Simulation summary

V16Mo16O87Se (R3m)
functional: HSE06
computed band gap including spin-orbit coupling: 0.89 eV

Y4Ta11ReO36 (P1)
functional: r²SCANh
computed band gap including spin-orbit coupling: 1.50 eV
density: 8.08 g/cm³
energy above the convex hull of competing phases: 17 meV atom⁻¹

Cs6In5AlF18 (P-3m1)
functional: HSE06
computed band gap including spin-orbit coupling: 3.92 eV

W4(N2)(N3H)(N3)22 (P1)
functional: HSE06+D3
computed band gap including spin-orbit coupling: 0.82 eV
density: 2.47 g/cm³
energy above the convex hull of competing phases: 761 meV atom⁻¹